- Co₃IrTe₈ (No. 12), 2D form, 2 ML: DFT-PBEsol theoretical band gap 0.00 eV
- ordered YbNi₂As₁.₅P₀.₅ (No. 38): HISS theoretical band gap 0.00 eV